First-principles data

the short-circuited WSi2/o-Hf0.5Zr0.5O2/WSi2 heterostructure (polar Pca2_1 phase, Si-terminated electrodes, all layers (001)-oriented) (8 cation planes thick, ordered alloy, tetragonal WSi2 strained to fit the film, abrupt single-domain model, polarization counted from cubic fluorite, polarized from bottom to top, with one O moved from the film's outermost layer into the electrode at the top interface, one per 53 Å², neutral cell) was studied in LDA on r2SCAN+rVV10 geometries (remark: not checked against measurements; an unfinished lab check has two electrodes in the wrong order), where its ΔE for O transfer (film → electrode) equals 3.86 eV. Within HSE06 on r2SCAN geometries, an O atom (bonded to 3 Ga; 2.83 Å from the defect) at an O vacancy holding two H (charge 0; as two H on metals; the missing O was bonded to 3 Ga; nearest metals Ga at 1.9 Å, Ga at 2.0 Å, Ga at 2.4 Å, Ga at 3.3 Å and Ga at 3.4 Å) in amorphous gallium-zinc oxide (2:1 Ga:Zn) (remark: such values missed their lab check; a learned potential made the glass) is found to have a ¹⁷O quadrupole coupling C_Q (eQV_zz/h) of 6.24 MHz. the first intermediate of Sc–O bond scission in Sc(OH)2(H2O)-OSc(OH)2(H2O) (Sc2O3 cluster model) by aqueous HF2⁻ (3 further explicit waters, etchant at 1 mol/L, a path on which the metal first binds the new group; at this point: with the bond whole and a new group other than water on the metal) was studied in B3LYP-D4/C-PCM, where its Sc–O distance to the leaving group equals 2.173 Å, its interatomic distance between Sc and F in the new bond equals 1.966 Å and its angle of the new bond relative to the bond to the leaving group equals 174 °. Within transition-state theory on r2SCAN+rVV10 (no better than guessing on published processes), the initial uptake of bis(tert-butylimido)bis(dimethylamido)molybdenum with no inhibitor on bare Mo(110) surface versus the β-Si3N4(0001) surface with 6.0 OH per nm² and 6.0 NH per nm² (precursor gas at 10 Pa) (remark: this method missed its lab check on sticking probabilities; first steps on ideal surfaces, not a film's selectivity; the slab has a lower form; this approach missed its lab check on selectivity; uptake on Mo(110) may be too high) is found to have a log₁₀ of the uptake selectivity ratio, Mo(110) over hydroxylated Si3N4, at 150 °C of 0.0, a log₁₀ of the uptake selectivity ratio, Mo(110) over hydroxylated Si3N4, at 250 °C of 0.3 and a log₁₀ of the uptake selectivity ratio, Mo(110) over hydroxylated Si3N4, at 350 °C of 1.3. The reaction Rh(HCOO)* → Rh(HCOO)(g) at the added Rh atom (originally bonded to 3 Rh) on Rh(111) with an adatom (1.55 nm² cell) was studied in rev-vdW-DF2//r2SCAN+rVV10 (remark: not checked against measurements; its electronic state is in doubt; r2SCAN+rVV10's magnetism here may be an artefact), where its E_des of the etch product equals 4.55 eV. Within LC-ωPBE-D3(BJ)/SMD//B3LYP-D4 with no outer waters, the aqueous conversion of [Ce(H2O)9]⁴⁺ (tricapped trigonal prismatic, singlet) to [Ce(H2O)8]⁴⁺ (square antiprismatic, singlet) (balanced with H2O(l)) (remark: not checked against measurements) is found to have a standard Gibbs energy change at 25 °C of -2.1 kJ mol⁻¹. Within rev-vdW-DF2, HexSH adsorbed on bare β-Mo2N(001) (coverage 0.69 per nm², reacted: split into C6H13S (on Mo) and H (on Mo), 1 S-H bond opened) (remark: the same calculation in r2SCAN+rVV10 missed its lab check; the surface is metastable, as it has a lower form; other products may be lower) is found to have a reactive chemisorption energy, gas-phase reference (negative = exothermic) of -3.16 eV. The N–C complex (N_{O}–C_{O}) in alpha-Al2O3 (charge +3, C1 symmetry, local vibrational mode: the 2nd highest of 2, shared by the defect's C and N) was studied in PBEsol at r2SCAN's lattice (remark: its lab check passed, but had no case like this; may lie within the host's longitudinal optical band), where its harmonic vibrational frequency equals 909 cm⁻¹. Within rev-vdW-DF2//r2SCAN+rVV10, the reaction Ga* + 3 F* + 2 Ga(NMe2)3(g) → Ga vacancy + 3 GaF(NMe2)2(g) at a top Ga atom (originally bonded to 3 F and 2 O) on fluorinated β-Ga2O3(010), with 11.6 F per nm² (1.37 nm² cell) (remark: r2SCAN+rVV10 missed its lab check on which materials etch; the surface is metastable, as it has a lower form) is found to have an overall reaction energy per atom removed of 3.28 eV. The initial uptake of MoCl5 after the inhibitor (dimethylamino)dimethyl(octyl)silane (100 Pa; a full layer wherever it stays) on pristine W(110) compared with an amorphous Si3N4 surface carrying 4.3 NH2 and 4.3 NH groups per nm² (precursor gas at 10 Pa) was studied in transition-state theory on rev-vdW-DF2//r2SCAN+rVV10 (no better than guessing on published processes) (remark: this method missed its lab check on sticking probabilities; first steps on ideal surfaces, not a film's selectivity; one patch of a glass that a learned potential made; the slab has a lower form; this approach missed its lab check on selectivity; uptake on Si3N4 may be too high; uptake on W(110) may be too high), where its base-10 logarithm of the uptake rate on W(110) relative to Si3N4 at 250 °C equals 0.0 and its base-10 logarithm of the uptake rate on W(110) relative to Si3N4 at 400 °C equals 0.5. Within ωB97M-V//r2SCAN+rVV10, the ligand transfer F* + SiBr4 → Br* + SiFBr3, which hands Br to a top Hf atom (originally bonded to 5 F and 1 O) on amorphous HfO2 with 6.7 F/nm² (1.19 nm² surface cell) (remark: not checked against measurements; one patch of a glass that a learned potential made; the surface is metastable, as it has a lower form) is found to have an initial-state adsorption energy E_ads (negative values indicate binding) of -0.83 eV, a reaction energy at infinite separation of both reactants and products of -0.31 eV, a reaction energy from the separated reactants to the adsorbed products, before desorption of -0.96 eV and an energy change on desorption of the gaseous product of 0.65 eV. Within RPBE//rev-vdW-DF2, the reaction Rh(CH2CHCH2)(CO)2* → Rh(CH2CHCH2)(CO)* + CO* on Al/Rh-terminated RhAl(110) is found to have an activation energy from the adsorbed reactant of 0.20 eV and a transition-state energy relative to the gas-phase reactant of -1.27 eV. F interstitial migration in Ta in #229 (path: the lowest for long-range travel) was studied in RPBE (remark: the same calculation in PBEsol missed its lab check), where its minimum eigenvalue of ΔP_ij = P_ij(saddle) − ⟨P_ij(ground state)⟩, averaged over orientations, P being the elastic dipole tensor (positive for expansion) equals 0.4 eV, its middle principal value of the elastic dipole difference between the transition state and the orientational average of the ground state, positive for expansion equals 2.4 eV and its largest principal value of the saddle-point elastic dipole tensor relative to the orientationally averaged ground-state dipole tensor (positive for lattice expansion) equals 2.4 eV. vapor-phase Nb(SH)3 splitting into neutral Nb(SH)2 and SH fragments was studied in ωB97M-V//ωB97X-D3(BJ) (remark: not checked against measurements; the neutral has a lower form), where its dissociation energy at 0 K equals 3.51 eV. A Hf atom (in C3H10HfNO2; bonded to 2 O and N, and to 2 O of the surface) of the adsorbed product of the step O-Hf(NEtMe)2(OH)* + H2O → O-Hf(NEtMe)(OH)2* + HNEtMe (earlier: Hf(NEtMe)4 binds at O-H and loses NEtMe as HNEtMe, then H2O replaces the grafted group's NEtMe with OH, releasing HNEtMe) on α-cristobalite SiO2(101) slab with single (Q3) silanols at a coverage of 4.9 nm⁻² (adsorption density 0.61 nm⁻²) was studied in r2SCAN ΔSCF on r2SCAN+rVV10 geometries (remark: not checked against measurements; the product may have lower forms; less sure for a transition metal in a compound), where its ΔE_B(Hf 4f7/2) relative to Hf with 4 N nearest neighbors in gas-phase Hf(NEtMe)4 equals 2.03 eV, its initial-state part of the Hf 4f7/2 shift (relative to Hf bonded to 4 N in gaseous Hf(NEtMe)4) equals 2.01 eV and its final-state (screening) part of the Hf 4f7/2 shift (relative to Hf bonded to 4 N in gaseous Hf(NEtMe)4) equals 0.02 eV. Within r2SCAN + Boltzmann transport with a constant mean free path, LaCuSb2 in P4/nmm (r2SCAN structure) (remark: not checked against measurements; without dispersion, so weakly bound layers or chains may lie too far apart) is found to have a Δρ_⊥/ρ_0 (orbital, averaged over three axes, Bλ = 100 T·nm) of 1.9 %, a Δρ_⊥/ρ_0 (orbital, averaged over three axes, Bλ = 1000 T·nm) of 63 %, a three-axis-averaged longitudinal orbital magnetoresistance at Bλ = 100 T·nm of 1.1 % and a three-axis-averaged longitudinal orbital magnetoresistance at Bλ = 1000 T·nm of 21 %. The reaction Ge-O + HF → Ge-F + H-O of one molecule with one Ge-O bond in non-crystalline GeO2 (breaking one 1.76 Å bond, chosen for its low saddle-point energy, between an attacked Ge with 4 O ligands and a leaving O linking 2 Ge at an angle of 110°) was studied in rev-vdW-DF2 on r2SCAN+rVV10 geometries (remark: the same calculation in r2SCAN+rVV10 missed its lab check on reaction energies; a learned potential made the glass; the attacked bond doesn't fully break), where its ΔE_r with respect to the isolated gas molecule and the empty glass host (exothermic if < 0) equals -0.50 eV. neutral Sc–N bond hydrolysis in Sc(OH)2(H2O)–NHSc(OH)2(H2O) (ScN cluster model) in water (hydrolytic cleavage in neat water with 3 additional explicit waters) was studied in PBE0-D3(BJ)/SMD//B3LYP-D4 (remark: this method missed its lab check; includes the metal's uptake of water; the metal may hold too few waters; forms with a further bridge, which can be much lower, were left out), where its Gibbs free energy of association of the separated reactants into the reactant complex at 25 °C equals -51.9 kJ mol⁻¹, its Gibbs energy of the transition state relative to the separated reactants (Sc-N breaks and H transfer, 25 °C) equals -5.5 kJ/mol and its Gibbs energy ΔG of the post-reactive complex relative to the reactants at infinite separation (25 °C) equals -99.4 kJ mol⁻¹. interstitial H in amorphous Ga-Zn oxide (Ga:Zn = 5:1) (174-atom sample no. 4) was studied in DFT-r2SCAN (remark: a learned potential made the glass; the activation energy is too high, to judge by measurements), where its percolation barrier for migration, referenced to the deepest site, charge +1 equals 1.58 eV. An In atom (bonded to 6 O; 2.68 Å from the defect) at interstitial H (charge +1; as a hydroxyl; nearest metals Zn at 2.3 Å, Zn at 2.4 Å, Zn at 2.5 Å, In at 2.5 Å and In at 2.7 Å) in amorphous InGaZnO4 (a-InGaZnO4) was studied in HSE06 on r2SCAN geometries (remark: such values missed their lab check, which had only other elements; a learned potential made the glass), where its ¹¹⁵In NMR quadrupolar coupling parameter C_Q equals -183 MHz. Within B2GP-PLYP-D3(BJ)//ωB97X-D3(BJ), the gas-phase dissociation MoCl(OMe) → Mo(OMe) + Cl (remark: not checked against measurements) is found to have a dissociation energy at 0 K of 4.37 eV. Within DFT-HSE06, an O vacancy in an m-HfO2(010) stack contacted on both sides by TiN(001) electrodes (distance to the outermost electrode plane 9.5 Å, interface 1, in HfO2 (monoclinic), coordination 4 Hf, sheet density 9.4×10¹³ cm⁻²) (remark: one site in one model; not checked against measurements) is found to have an E^f at E_F of the metal electrode, vs. O2 molecules of 6.47 eV, a ΔE for O scavenging from this site into an inner N site of the electrode, displaced N towards or into the interface (negative if favourable) of 6.84 eV, an energy change on transferring O from this site to a pre-existing N vacancy in the gate metal (negative if favorable) of 2.46 eV and a segregation energy of this site's O to the nearer interface (negative = segregation favored) of 0.61 eV. Within HISS, near-interface H interstitial in Si3N4/Si(001) (0.5 Å into the Si from interface 1, bonded to 1 N at charge +1, bonded to 1 Si at charge -1) (remark: one site in one model; the H stays a proton, with its electrons on the stack's own atoms; its depth differs with its charge; the same calculation in HSE06 missed its lab check) is found to have an effective correlation energy U (negative for negative-U behavior), charge state 0 of -0.37 eV. The reaction Mg(C5H5)2(g) + H* → MgC5H5* + C5H6(g) (exchange with a surface group; the molecule's C atom bonds to the surface group's H atom, and the rest of the molecule stays on the surface) at a surface N atom on H-precovered GaN(000-1) (3/4 ML H, 1.05 nm² supercell) was studied in transition-state theory on HSE06-D3(BJ)//r2SCAN+rVV10 (remark: not checked against measurements; a lower path may exist), where its log10 of the rate constant in s⁻¹ from an intermediate at 700 °C equals 4.7, its log10 of the rate constant in s⁻¹ from an intermediate at 900 °C equals 6.0 and its log10 of the rate constant in s⁻¹ from an intermediate at 1100 °C equals 6.9.